Simulation summary

r2SCAN meta-GGA run on Si:Se (Fd-3m, [Se] = 7.7×10²⁰ cm⁻³, 1.56% of Si sites), periodic impurity array (q = 0), undoped r2SCAN latt. params., site sym. -43m (remark: not checked against measurements) finished: interatomic distance from Se averaged over its first nearest neighbors (1NN) = 2.538 Å, Se off-center displacement = 0.00 Å, mean undoped-host bond length at the substitution site = 2.357 Å
r2SCAN+rVV10 run on AlN with 6.25% cation-site Zr doping compensated by 2.08% cation-site vacancies in the layered-hexagonal (h-BN-type) phase, layers held planar, ε_xx = ε_yy = +2% referred to the wurtzite phase's (0001) plane, one SQS realization, Al44Zr3N48 finished: mean q_B(Al) = 2.53 e, mean q_B(Zr) = 2.32 e, mean q_B(N) = -2.46 e
PBEsol (partly with r2SCAN force constants) + T-matrix and Boltzmann transport run on wurtzite GaN (P6_3mc, No. 186), B in an interstitial position (B_i), charge state +1, free-carrier scattering neglected, defect concentration 1 × 10²⁰ cm⁻³ (remark: the same calculation in r2SCAN missed its lab check on dopants that give free carriers; the defect's scattering is probably a little low) finished: mean phonon-defect scattering rate τ⁻¹ at 1 THz from the force-constant perturbation V_K alone = 0.14 ns⁻¹, mean phonon-defect scattering rate τ⁻¹ at 1.5 THz from the force-constant perturbation V_K alone = 0.79 ns⁻¹, mean phonon-defect scattering rate τ⁻¹ at 2 THz from the force-constant perturbation V_K alone = 3.2 ns⁻¹, mean phonon-defect scattering rate τ⁻¹ at 3 THz from the force-constant perturbation V_K alone = 42 ns⁻¹, mean phonon-defect scattering rate τ⁻¹ at 4 THz from the force-constant perturbation V_K alone = 100 ns⁻¹, mean phonon-defect scattering rate τ⁻¹ at 6 THz from the force-constant perturbation V_K alone = 47 ns⁻¹
r2SCAN-D4//ωB97X-D3(BJ) run on gaseous Cu(MeCp)2, name: bis(methylcyclopentadienyl)copper (remark: not checked against measurements; the double hybrid and the other functionals disagree) finished: vertical detachment energy of the anion = 2.33 eV